r2SCAN+rVV10 run on orthorhombic O5RuV (Pbcm, orthorhombic) finished: maximum local moment m_max = 0.99 μ_B, net magnetization = 0.00 T, min(E_non-FM) − E_FM = -138 meV per magnetic atom
r2SCAN run on trigonal HfMnMo2 (P3m1, trigonal) finished: average volume per atom = 16.9 A^3/atom
r2SCAN run on Nd2Tb4O9 (C2/m) (remark: 4f moments left out) finished: net magnetic moment μ = 0.00 μ_B/atom
r2SCAN run on Co3Ni3C (P-3m1) (remark: the magnetic order is undecided) finished: maximum local moment m_max = 1.98 μ_B, net magnetization = 1.21 T, magnitude of the spin polarisation P at the Fermi energy = 71 %, min(E_non-FM) − E_FM = 0.0 meV per magnetic atom